Within PBE, CdZn2Se3 [P3m1] (P3m1 order with 17% unlike pairs) is found to have a theoretical VBM–CBM gap of 0.7 eV.

BN$_2$Sc [Cm, monoclinic] was studied in PBE+D3(BJ), where its volumetric mass density equals 3.457 g cm⁻³, its average nearest-neighbour interatomic distance equals 1.703 Å, its a-axis lattice constant equals 13.25 Å, its lattice parameter b equals 2.672 Å, its unit cell dimension c equals 7.065 Å and its lattice parameter β (conventional cell) equals 105.2 °.

Ge3Sb4 [P31c] was studied in PBEsol, where its volume per atom equals 30 A^3/atom.

Ge$_2$SbScTe$_5$ [P3m1, trigonal] (-1% biaxial strain in the (0001) plane) was studied in rev-vdW-DF2, where its volume per atom equals 29 A^3/atom.

rhenium molybdenum oxide (ReMoO$_6$) [P4/mmm, tetragonal] (+2% uniaxial strain along [100], other dimensions held) was studied in PBEsol (remark: doubtful), where its E$_{strain}$ equals 9.739 meV atom⁻¹.

Ca$_2$F$_8$GeSn [P4mm, tetragonal] (at 1 GPa) was studied in LDA, where its volume per atom equals 13 A^3/atom.

AlO$_7$ScSi$_2$ [C2, monoclinic] was studied in SevenNet-0 (machine-learned potential), where its formation enthalpy equals -3.0 eV/atom.

Ge$_2$PbSi [Pmm2, orthorhombic] was studied in PBEsol, where its volume per atom equals 26 A^3/atom.

calcium palladium phosphide (CaPd$_2$P$_2$) [I4/mmm, tetragonal] was studied in rVV10, where its N(E) within ~0.2 eV of E$_F$ equals 0.387 states/eV per atom.

As$_2$In$_4$PSb [Amm2, orthorhombic] (+1.6% uniaxial strain along [010]) was studied in r2SCAN, where its volume per atom equals 30 A^3/atom.

FeCoPtNi intermetallic [Pmmm, orthorhombic] was studied in LDA, where its volume per atom equals 12 A^3/atom.

La$_2$O$_2$Se [P$\bar{3}$m1, trigonal] (+2% uniaxial strain along [0001]) was studied in PBEsol (remark: doubtful), where its electron band mass equals 0.80 m_e.

Within r2SCAN, AuAgPb3 [C2] (-4.5% uniaxial strain along [001], other dimensions held) (remark: doubtful) is found to have an E$_{strain}$ of 9.905 meV atom⁻¹.

N$_4$Si$_2$Zr [P2$_1$/m, monoclinic] was studied in GFN1-xTB (tight binding) (remark: doubtful), where its electron band mass equals 5.23 m_e.

Within PET-MAD-S 1.6 (machine-learned potential), TaNb2VO10 [Pm] is found to have a lowest zone-center optical phonon frequency (negative if imaginary) of -175.6 cm^-1.

barium bismuth oxide (Ba$_2$Bi$_2$O$_5$) [P2$_1$/c, monoclinic] (+1.2% biaxial strain in the (001) plane) was studied in mBJ, where its theoretical lowest direct bandgap equals 2.816 eV.